- bare Ru(0001), surface Ru atom (bonded to 9 Ru, and to Cl of the adsorbate; level with the adsorbate-free surface's top heavy atom; one of 5 alike) beside the adsorbed product of the step TaCl5 → TaCl4* + Cl*, coverage 0.99 per nm²: r2SCAN ΔSCF on r2SCAN+rVV10 geometries (remark: its lab check passed, but had no case like this; the product may have lower forms) core-level Ru 3d5/2 binding energy (from the Fermi level, calibrated to one measured line) 279.73 eV, core-level Ru 3d5/2 binding-energy shift (relative to the substrate's own line) -0.26 eV, initial-state part of the Ru 3d5/2 shift (relative to the substrate's own line) -0.21 eV, final-state (screening) part of the Ru 3d5/2 shift (relative to the substrate's own line) -0.05 eV